Calculated properties

GGA-PBEsol predicts that Sr3TiCr2O9 (P3m1) has a DOS within ~0.4 eV of EF of 0.378 states/eV per atom and a highest spin magnetic moment among all atomic sites of 1.393 μ_B.
r2SCAN+SOC predicts that Sc4RhPd3(110) (P4/mmm) (slab thickness = 9.1 Å) has a DOS within ~0.2 eV of EF of 0.563 states/eV per atom.
r²SCAN predicts that a K-for-Rb substitution in RbMgCrF6 (P312) (16.7% K doping) has a M_tot per cell of 18 μ_B and a highest spin magnetic moment among all atomic sites of 2.553 μ_B.
r2SCAN+D3(BJ) gives a freestanding sheet of In4Se3S (P2/m) (1 monolayer) a calculated smallest valence-to-conduction band gap at the same k-point of 2.151 eV.
HSE06 gives Zr4CoAg(101) (P4/mcc) (slab thickness = 6.2 Å) (remark: doubtful: the k-mesh, or the interpolation on it, may be too coarse) an electron work function of 3.42 eV.
BLYP gives BaIrRhP2 (I-4m2) a DOS within ~0.2 eV of EF of 0.564 states/eV per atom.
r²SCAN predicts that a Ca-for-Nd substitution in NdP (Fm-3m) (sublattice concentration 1/16) (remark: doubtful) has a substitution energy E_sub of 1.66 eV.
GGA-PBEsol gives a neutral P antisite on the Ga site (site 1 of 3) in Ga3Al2P4Sb (Imm2) (50-atom supercell, elemental reference states) an E_f of 2.49 eV.